Within transition-state theory on r2SCAN+rVV10 (no better than guessing on published processes), the initial uptake of MoOF4 with no inhibitor on bare Mo(110) compared with AlN(0001) terminated on its top Al atoms by NH2 (three sites in four) and NH3 (one site in four) (10 Pa precursor partial pressure) (remark: this method missed its lab check on sticking probabilities; first steps on ideal surfaces, not a film's selectivity; this approach missed its lab check on selectivity; uptake on AlN may be too low; uptake on Mo(110) may be too high) is found to have a log10 of the Mo(110)/AlN uptake rate ratio at 250 °C of 1.4, a log10 of the Mo(110)/AlN uptake rate ratio at 400 °C of 1.9 and a log10 of the Mo(110)/AlN uptake rate ratio at 550 °C of 2.2.